crystal; system; theory; remark; ionization potential [eV]
SnI2O6F2; point defect Cl(O) (site 1 of 3) in a sheet, 1 in 18; HLE16; doubtful; 8.2